With HSE06, we obtain for tetragonal HfO4Si [I4_1md] (remark: doubtful: it includes the strain energy of another functional's geometry) an energy of mixing from SiO2 and HfO2 in the P42/mnm structure of 178.7 meV/atom.